Computed values

We ran HSE on rock-salt dysprosium monoarsenide and found that its intrinsic conductivity per unit relaxation time (σ/τ) at T = 300 K is 78 ×10¹⁸ per Ω m s, its intrinsic conductivity per unit relaxation time (σ/τ) at T = 600 K is 80 ×10¹⁸ per Ω m s and its intrinsic conductivity per unit relaxation time (σ/τ) at T = 900 K is 82 ×10¹⁸ per Ω m s.